Simulation summary

BaSrFe2O6 (P4/mmm) by vdW-DF -> calculated energy gap 0.00 eV
CdCoSe2 (P-4m2) by rVV10 (remark: not the ground state) -> formation energy per atom -0.01 eV atom⁻¹